Task: estimate the r²SCAN result for monoclinic RhMg11Sr in C2/m.
Answer: imaginary dielectric function ε2 (interband only) at 0.5 eV 136, imaginary dielectric function ε2 (interband only) at 0.75 eV 73, imaginary dielectric function ε2 (interband only) at 1 eV 40, imaginary dielectric function ε2 (interband only) at 1.25 eV 27, imaginary dielectric function ε2 (interband only) at 1.5 eV 22 and imaginary dielectric function ε2 (interband only) at 2 eV 14

Q: What does r²SCAN give for Pt4SnSi in R-3m?
A: The imaginary dielectric function ε2 (interband only) at 0.5 eV is 30, the imaginary dielectric function ε2 (interband only) at 0.75 eV is 26, the imaginary dielectric function ε2 (interband only) at 1 eV is 31, the imaginary dielectric function ε2 (interband only) at 1.25 eV is 32, the imaginary dielectric function ε2 (interband only) at 1.5 eV is 32 and the imaginary dielectric function ε2 (interband only) at 2 eV is 20.

Task: estimate the r²SCAN result for cubic CuMoZrHf in F-43m.
Answer: imaginary dielectric function ε2 (interband only) at 0.5 eV 56, imaginary dielectric function ε2 (interband only) at 0.75 eV 71, imaginary dielectric function ε2 (interband only) at 1 eV 47, imaginary dielectric function ε2 (interband only) at 1.25 eV 45, imaginary dielectric function ε2 (interband only) at 1.5 eV 35 and imaginary dielectric function ε2 (interband only) at 2 eV 23

Q: What does r²SCAN give for Ni2Sn2Sb in P21/m?
A: The imaginary dielectric function ε2 (interband only) at 3 eV is 17 and the imaginary dielectric function ε2 (interband only) at 5 eV is 8.1.